compound, space group, system, method, remark, defect formation energy [eV]
Au2InSn3, "P-6m2, #187", "neutral In on the Au site (next to 1 Au, 1 In and 6 Sn), 36-atom host supercell, chemical potentials taken from the elemental phases", PBEsol, doubtful, 0.52
Ni5Si3, P63/mcm, "neutral Ni vacancy (5-fold site), 32-atom cell, Ni-rich", r2SCAN+rVV10, -, 1.13